Calculated properties

1. MgCo4Ga3 (R-3m), In substituting for Ga (8-fold site), 1 in 12: HSE12 density of states within about 0.4 eV of the Fermi level 0.177 states/eV per atom
2. SrScIn(100) (No. 129), thickness t = 7.4 Å: rMS-RPBEl work function 3.1 eV
3. FrRuF6(11-20) (No. 166), thickness t = 4.1 Å: r2SCAN net magnetic moment 0.4 μB per atom
4. Zr2TiS6 (No. 164), neutral vacant S site (VS) (site 1 of 3), calculated in a cell of 36 atoms: BEEF-vdW net spin moment of the cell 1.997 μB, largest spin moment on one atom 0.543 μB